Calculated properties

r2SCAN+rVV10 gives a free-standing (101) film of 12 cation layers cut from polar orthorhombic (Pca21) HfO2 (polar axis c, 1×2 cell, with 1 × (O²⁻ added on the positive face and O²⁻ taken off on the negative face) per 73 Å² cell) (remark: not checked against measurements) a mean cation q_Bader (cation layer 7 from the +P face) of 2.66 e, a mean cation q_Bader (cation layer 8 from the +P face) of 2.66 e, a mean cation q_Bader (cation layer 9 from the +P face) of 2.66 e, a mean cation q_Bader (cation layer 10 from the +P face) of 2.66 e, a mean cation q_Bader (cation layer 11 from the +P face) of 2.65 e and a mean cation q_Bader (cation layer 12 from the +P face) of 2.58 e.
r2SCAN+rVV10 gives a polar o-phase (Pca21) Hf0.5Zr0.5O2 (011) film with 8 layers of metal ions and vacuum on both sides (polar axis c, Hf and Zr in alternate planes, at +3% biaxial strain, with 1 × (OH⁻ added on the positive face and H⁺ added on the negative face) per 40 Å² cell) (remark: not checked against measurements) a mean cation q_Bader (cation layer 7 from the +P face) of 2.68 e and a mean cation q_Bader (cation layer 8 from the +P face) of 2.61 e.